DFT results

At the r²SCAN+U level, MgNiO2 (P4/mmm, No. 123) (elements: Mg and Ni) shows a formation energy E_f of the most favorable Mg–Ni swap defect of 0.15 eV.
According to r2SCAN meta-GGA, Ti3CrC4 (P6_3/mmc, No. 194) has a maximum atomic magnetic moment μ_max of 0.73 Bohr magnetons, a magnetic polarization J of 0.00 T, a magnitude of the spin polarisation P at the Fermi energy of 0.00 % and a lowest energy among non-FM spin configurations, referenced to FM of -20.7 meV per magnetic atom.
According to r2SCAN meta-GGA, PbTeO4 (P2_1/c, No. 14) has a modulus of rigidity of 31 GPa and an E-modulus of 81 GPa.
At the r²SCAN+rVV10 level, LaPrTe2 (R-3m, No. 166) shows a bulk modulus B of 62 GPa.
At the DFT (PBEsol) level, Fe7Ni5 (Cmmm, No. 65) shows an average phonon-limited current spin polarization of 98 %, a maximum spin polarization of the phonon-limited current over all directions of 98 %, a magnitude of the mean phonon-limited current spin polarization of 98 % and a phonon-limited electrical resistivity at 300 K in the lowest-resistivity direction of 3.54 μΩ cm.
According to r2SCAN meta-GGA, BiMg2Sc3S8 (R-3m, No. 166) has a modulus of rigidity of 28 GPa and an E-modulus of 75 GPa.
At the r2SCAN meta-GGA level, NiCuAl3 (P3m1, No. 156) shows a volumetric mass density of 4.82 g cm⁻³, an E_hull (compound itself excluded from the hull) of -10 meV per atom, an atomisation energy per atom of 4.32 eV per atom and a N(EF) of 0.19 per eV per atom.
According to HSE06 hybrid DFT, MgBe2O3 (Imm2, No. 44) has a magnetization M of 0.00 μB/atom.